Calculated properties

We ran HSE06@PBE on BAlAsSb in R3m and found that its calculated E_gap is 1.27 eV.